First-principles data

Formula & Space group & Case & Theory & Remark & Result \\
\hline
neutral gas-phase Sc atom & - & most stable of the spin-unrestricted solutions obtained & scalar-relativistic r²SCAN & - & net number of unpaired spins 1; highest occupied orbital energy -3.69 eV \\
SiO$_{2}$ (amorphous, 4.1 surface OH per nm²) & - & Si atom (in C3H7Cl2Si; bonded to C and 2 Cl, and to O of the surface) of the adsorbed product of the step O-H* + Si(nPr)Cl3 → O-Si(nPr)Cl2* + HCl, at a coverage of 0.69/nm² & HSE06 ΔSCF on r²SCAN+rVV10 geometries & not checked against measurements; one small patch, and a learned potential made the glass; the surface is metastable, as it has a lower form; the product may have lower forms & core-level Si 2p3/2 binding-energy shift (relative to Si bonded to C and 3 Cl in gaseous Si(nPr)Cl3) -0.43 eV \\
F-loss channel forming RhF(NH$_{2}$)⁻ in DEA to gaseous RhF$_{2}$(NH$_{2}$) & - & - & ωB97M-V//ωB97X-D3(BJ) & not checked against measurements; a ground state's spin is unsure & E$_{th}$ (thermochemical, 0 K) 1.45 eV \\
amorphous MoO$_{3}$ with 4.1 × 10¹⁴ OH/cm² (model of Mo native oxide) & - & MoCl5 adsorbed, 1.46 nm² supercell & transition-state theory on HSE06-D3(BJ)//r²SCAN+rVV10 & not checked against measurements; one patch of a glass that a learned potential made & E$_{a}$(molecular desorption, 250 °C) in the Arrhenius rate law 0.85 eV; log10 of the first-order rate constant for molecular desorption in s⁻¹ at 150 °C 7.3; log10 of the first-order rate constant for molecular desorption in s⁻¹ at 250 °C 9.3; log10 of the first-order rate constant for molecular desorption in s⁻¹ at 350 °C 10.6; log10 of the first-order rate constant for molecular desorption in s⁻¹ at 450 °C 11.5 \\
surface reaction CH$_{3}$CHCH$_{2}$(a) → CH$_{3}$CHCH(a) + H(a) on the Si termination of hexagonal MoSi$_{2}$(10$\bar{1}$1) & - & - & r²SCAN+rVV10//rev-vdW-DF2 & not checked against measurements & reaction energy for separately adsorbed reactants and products 0.09 eV \\
TiN(111) + 1 ML O (next-layer N sites) + 1/3 ML H (on O) & - & reaction H2 → H* + H*, 0.93 nm² supercell & RPBE//r²SCAN+rVV10 & r2SCAN+rVV10 missed its lab check on barriers & barrier height measured from the adsorbed state 2.92 eV; apparent barrier (transition state vs. separated reactants) 2.92 eV \\
one Sb atom on free-standing graphene with a divacancy rebuilt as three pentagons and three heptagons & - & where it lands & r²SCAN+rVV10 & - & Bader charge of Sb 0.42 e; r$_{min}$(Sb–C) 2.29 Å \\
β-Ga$_{2}$O$_{3}$ (010) surface without adsorbates & - & surface Ga atom (bonded to 3 O, and to O of the adsorbate; 0.1 Å below the adsorbate-free surface's top heavy atom; Ga-O 1.81 to 1.87 Å, Ga-adsorbate O 1.87 Å) beside reacted acetic acid (split into C2H3O2 (on Ga) and H (on O)), at a coverage of 0.73/nm² & r²SCAN ΔSCF on r²SCAN+rVV10 geometries & its lab check passed, but had no case like this; the surface is metastable, as it has a lower form; other products may be lower & ΔE$_{B}$(Ga 2p3/2) relative to the substrate line 0.75 eV; ΔBE_initial(Ga 2p3/2) vs. substrate peak 0.60 eV; core-hole screening contribution to the Ga 2p3/2 BE shift relative to the substrate signal 0.15 eV \\
Si(110) covered with adsorbed H & - & band of the bend of SiH bonded to three Si (4 modes per cell) at the reacting site before the step H* + H* → H2(g) (at two bonded surface atoms (Si-H and Si-H)), cell area 1.3 nm² & GGA-PBEsol & not checked against measurements & IR intensity per cell with the field normal to the surface 1.8 km/mol \\
bare (110)-oriented molybdenum surface & - & I atom (bonded to C, and to 3 Mo of the surface) of intact adsorbed EtI, at a coverage of 0.89/nm² & RPBE ΔSCF on r²SCAN+rVV10 geometries & its lab check passed, but had no case like this; at best metastable, as a reacted form is lower & BE(I 3d5/2) relative to the Fermi edge with single-line experimental calibration 620.62 eV \\
beta-Si3N4 & P63/m & P on Si's site next to P on Si's site, charge +1, spin 1/2, about C1 symmetry, nucleus: Si with 4 N at 1.72 to 1.73 Å, 2.89 Å from the atom with the most spin & PBEsol on HSE06 geometries & this charge is never the stable one & spin density integrated over the atom's Voronoi cell 0.034 electrons \\
W (110), bare & - & reaction Mo(PhEt)2 → C16H19Mo* + H* (by C-H scission; Mo(PhEt)2 = bis(ethylbenzene)molybdenum) at a full inhibitor layer of bis(dimethylamino)dimethylsilane (bound by SiMe2(NMe2)2 → SiC4H12N* + C2H6N*; 1.3 per nm²), 1.48 nm² supercell, gas pressure 10 Pa & transition-state theory on optB88-vdW//r²SCAN+rVV10 & not checked against measurements; the inhibitors move aside, over an unknown barrier; with estimated vibrations & Arrhenius parameter E$_{a}$ for the rate constant from the adsorbed state at 250 °C 1.10 eV; log10 of the first-order rate constant for reaction of the adsorbed species, in s⁻¹, at 250 °C 1.1; log10 of the back-reaction rate constant in s⁻¹ at 250 °C 1.7 \\